Calculated properties

HfTi2N3 (P-3m1) was studied in PBEsol, where its near-Fermi-level density of states (DOS, window half-width ≈ 0.2 eV) equals 0.346 states/eV per atom, its G_VRH equals 185.1 GPa, its E_VRH equals 456.5 GPa, its stiffness matrix element C11 equals 516.7 GPa, its stiffness matrix element C12 equals 141.7 GPa and its stiffness matrix element C13 equals 190.6 GPa.
The neutral point defect V_{Si} in SiC (#119) (32-atom supercell at +1% (001) epitaxial strain) was studied in PBE, where its average outward displacement of the defect's nearest neighbors equals 0.194 Å and its maximum displacement of a host atom from its unrelaxed position equals 0.194 Å.
The (11-20) surface of ferroelectric LiNbO3 (R3c) (5.2 Å film) was studied in MACE-MPA-0 (machine-learned potential), where its surface energy σ equals 0.8 J m-2.
The point defect Bi_{Te} (3-fold site) in a sheet of Sb2SeTe2 (substitution level 1/14) was studied in MACE-MPA-0 (machine-learned potential), where its substitution energy equals 0.5 eV.